DFT results

H-loss channel forming GaF2⁻ in DEA to gaseous GaHF2 by r2SCAN-D4//ωB97X-D3(BJ) (remark: not checked against measurements) -> thermodynamic energy threshold E_thr at 0 K 0.51 eV
Rh2Si (Pnma), monocrystalline with (001) top facet, current flow along [010], zero surface specularity by r2SCAN + a Boltzmann size-effect model (remark: not checked against measurements; its bulk resistivity comes from a calculation that missed its lab check) -> thin-film resistivity at 295 K and 5 nm thickness 78.4 uOhm cm, thin-film resistivity at 295 K and 10 nm thickness 70.8 uOhm cm, thin-film resistivity at 295 K and 20 nm thickness 67.0 uOhm cm
4H-SiC(0001):H (one Si–H bond per topmost Si), HfCl4 adsorbed, supercell area of 0.98 nm² by transition-state theory on optB88-vdW//r2SCAN+rVV10 (remark: not checked against measurements; on the hexagonally stacked one of this polytype's two terraces) -> base-10 logarithm of the rate constant for desorption of the intact molecule in s⁻¹ at 150 °C 12.1, base-10 logarithm of the rate constant for desorption of the intact molecule in s⁻¹ at 250 °C 12.9
W-for-Al substitution at the Σ5 (310)[001] symmetric tilt grain boundary in RhAl of CsCl type, solute coverage of one atom per 0.84 nm² by PBEsol (remark: not checked against measurements) -> minimum segregation energy over all sites, relative to a substitutional site in bulk RhAl (negative if bound) -1.39 eV